Calculated properties

* PtV2S2Se4 [C2/m]: r2SCAN+D3(BJ) density of states within about 0.2 eV of the Fermi energy 0.229 states/eV per atom
* Fe2Co3 [No. 166]: r²SCAN density of states within about 0.2 eV of the Fermi energy 0.525 states/eV per atom, spin polarization around the Fermi energy -53.09 %, max. atomic spin moment ms 2.924 μB
* Y4Ru4Ga [No. 12]: r²SCAN density of states within about 0.2 eV of the Fermi energy 0.733 states/eV per atom, Voigt–Reuss–Hill shear modulus 33.86 GPa, E_Hill 91.21 GPa, Poisson's ratio (Hill) 0.347, speed of sound (longitudinal, polycrystalline) 4.486 km/s, isotropic aggregate VS 2.172 km/s
* Y2Ru3Li [No. 166]: r²SCAN density of states within about 0.2 eV of the Fermi energy 1.016 states/eV per atom
* Pt2In [No. 194], cell parameters taken from Ni2In: r²SCAN density of states within about 0.2 eV of the Fermi energy 0.234 states/eV per atom
* Ti2PtSe6 [No. 12], pressurized to 1.5 GPa: r2SCAN+D3(BJ) density of states within about 0.2 eV of the Fermi energy 0.104 states/eV per atom
* WSe2 [R-3m]: LDA density of states within about 0.2 eV of the Fermi energy 0.289 states/eV per atom
* Mg3LaHf2 [P4/mmm]: vdW-DF-cx (remark: doubtful) density of states within about 0.2 eV of the Fermi energy 1.056 states/eV per atom
* PdAgGa2 [P4/mmm]: r²SCAN density of states within about 0.2 eV of the Fermi energy 0.275 states/eV per atom
* CrV2MoN4 [No. 164]: TPSS density of states within about 0.2 eV of the Fermi energy 0.369 states/eV per atom
* Co3CuAl4 [No. 123]: OFR2 density of states within about 0.2 eV of the Fermi energy 0.379 states/eV per atom
* La2Li3AlGe4 [No. 115]: r²SCAN density of states within about 0.2 eV of the Fermi energy 0.086 states/eV per atom